{"formula": "Y2PN", "sg": "No. 123", "xc": "PBE", "enthalpy of formation [eV/atom]": -1.37}
{"formula": "PbSi2C3", "sg": "No. 119", "xc": "PBEsol", "remark": "without LO-TO splitting", "maximum zone-center phonon frequency (no LO-TO splitting) [cm⁻¹]": 747}
{"formula": "Au2In2SeS3", "sg": "C2", "xc": "r²SCAN", "Hill shear modulus [GPa]": 12.11, "Hill-averaged Young's modulus [GPa]": 30.90, "Hill-averaged Poisson ratio": 0.275, "aggregate compressional wave velocity VP [km/s]": 2.453, "isotropic aggregate VS [km/s]": 1.366}
{"formula": "SrCaCo4As4", "sg": "No. 12", "xc": "PBEsol", "ρ [g cm⁻³]": 6.673, "mean nearest-neighbor separation [angstrom]": 2.464, "a [angstrom]": 11.19, "b-axis length [angstrom]": 3.973, "unit cell dimension c [angstrom]": 7.942, "∠(a, c) of the conventional cell [°]": 110.8}